compound & space group & functional & first-step weight loss due to O$_2$ release [%] \\
\hline
SnPO$_3$Cl$_3$ & C2/m, #12 & r²SCAN & 2.6 \\